DFT results

Cs2MgSn (Cmcm) by r2SCAN -> bulk elastic modulus 12 GPa